cyclo[C(CH)CCCCHCH]_ad + O_ad → cyclo[C(C)CCCCHCH]_ad + OH_ad on the (10-15) surface of Ru / rev-vdW-DF2 / TS C···H distance (bond cleavage): 1.35 Å / transition-state H–O distance for the bond being formed: 1.26 Å / magnitude of the TS imaginary frequency with the slab atoms held fixed: 1519 cm^-1 / net Bader charge of the adsorbate at the transition state: -1.95 e / ZPE correction to the forward barrier: -0.14 eV
CHC* → C2* + H* on Ir(211) / rev-vdW-DF2 / TS C···H distance (bond cleavage): 1.53 Å / magnitude of the TS imaginary frequency with the slab atoms held fixed: 921 cm^-1 / net Bader charge of the adsorbate at the transition state: -0.61 e / ZPE correction to the forward barrier: -0.14 eV